We ran r2SCAN+U on monoclinic MnLiF4 (P21/c, #14) and found that its vib. free energy (50 K) is 56 meV/atom, its vib. free energy (100 K) is 54 meV/atom, its vib. free energy (200 K) is 44 meV/atom, its vib. free energy (298 K) is 26 meV/atom, its vib. free energy (600 K) is -69 meV/atom and its vib. free energy (1000 K) is -251 meV/atom.